DFT results

formula; symmetry; functional; result
Sr9Bi3N2; P4/mmm; r2SCAN+rVV10; "width of the hyperbolic energy window 0.00 eV; chroma in the L*a*b* color space 8; CIELAB L* 63.8; redness (a*) -1; b* value -8; smallest eigenvalue of the plasma frequency tensor 1.54 eV"
HfTi2C3; Immm; r²SCAN; "width of the hyperbolic energy window 0.00 eV; chroma in the L*a*b* color space 1; CIELAB L* 73; redness (a*) 1; b* value 1; smallest eigenvalue of the plasma frequency tensor 3.67 eV"
HfNi12Zn3; Im-3m; r²SCAN; "width of the hyperbolic energy window 0.00 eV; chroma in the L*a*b* color space 2; CIELAB L* 84; redness (a*) 0.00; b* value 2; smallest eigenvalue of the plasma frequency tensor 4.00 eV"
Ti2WSi2; P4/mbm; r²SCAN; "width of the hyperbolic energy window 0.00 eV; chroma in the L*a*b* color space 2; CIELAB L* 75.6; redness (a*) -1; b* value 1; smallest eigenvalue of the plasma frequency tensor 2.83 eV"
Ti2AlGe3; Amm2; r2SCAN+rVV10; "width of the hyperbolic energy window 0.00 eV; chroma in the L*a*b* color space 1; CIELAB L* 76; redness (a*) 0.00; b* value -1; smallest eigenvalue of the plasma frequency tensor 2.48 eV"
In3Se4; R-3m; r2SCAN+rVV10; "width of the hyperbolic energy window 0.81 eV; chroma in the L*a*b* color space 8; CIELAB L* 60; redness (a*) -3; b* value -8; smallest eigenvalue of the plasma frequency tensor 1.20 eV"
Ni3AlO6; P-3m1; r²SCAN; "width of the hyperbolic energy window 0.00 eV; chroma in the L*a*b* color space 5; CIELAB L* 60; redness (a*) -5; b* value 1; smallest eigenvalue of the plasma frequency tensor 0.21 eV"
211 MAX phase Ti2AlC; -; r²SCAN; "width of the hyperbolic energy window 0.00 eV; chroma in the L*a*b* color space 4; CIELAB L* 72.3; redness (a*) 1; b* value -3; smallest eigenvalue of the plasma frequency tensor 2.20 eV"
Zr4Zn2O; Fd-3m; r²SCAN; "width of the hyperbolic energy window 0.00 eV; chroma in the L*a*b* color space 3; CIELAB L* 76; redness (a*) 0.00; b* value -3; smallest eigenvalue of the plasma frequency tensor 1.57 eV"
Bi4GaTe7; P-3m1; r2SCAN+rVV10; "width of the hyperbolic energy window 0.00 eV; chroma in the L*a*b* color space 6; CIELAB L* 85; redness (a*) -2; b* value -5; smallest eigenvalue of the plasma frequency tensor 0.99 eV"
Dy3Ni6Ga2; Im-3m; r2SCAN+rVV10; "width of the hyperbolic energy window 0.00 eV; chroma in the L*a*b* color space 12; CIELAB L* 85; redness (a*) -3; b* value 12; smallest eigenvalue of the plasma frequency tensor 2.19 eV"
Y3Bi2Te; P-3m1; r2SCAN+rVV10; "width of the hyperbolic energy window 0.00 eV; chroma in the L*a*b* color space 3; CIELAB L* 68; redness (a*) -3; b* value 0.0; smallest eigenvalue of the plasma frequency tensor 3.34 eV"
Bi8Te3; R-3m; r2SCAN+D4; "width of the hyperbolic energy window 0.00 eV; chroma in the L*a*b* color space 5; CIELAB L* 87; redness (a*) -2; b* value -5; solar absorptance αs (flat surface) 35 %"
Ga3Se; R-3m; r2SCAN+rVV10; "width of the hyperbolic energy window 0.00 eV; chroma in the L*a*b* color space 1; CIELAB L* 87; redness (a*) -1; b* value 0.0; smallest eigenvalue of the plasma frequency tensor 6.94 eV"
Tl3Sn2Bi4; Cccm; r2SCAN+rVV10; "width of the hyperbolic energy window 0.00 eV; chroma in the L*a*b* color space 3; CIELAB L* 85.8; redness (a*) 3; b* value 0.0; smallest eigenvalue of the plasma frequency tensor 5.08 eV"
WPd12; Im-3; r²SCAN; "width of the hyperbolic energy window 0.00 eV; chroma in the L*a*b* color space 1; CIELAB L* 81.5; redness (a*) 0.00; b* value -1; smallest eigenvalue of the plasma frequency tensor 2.33 eV"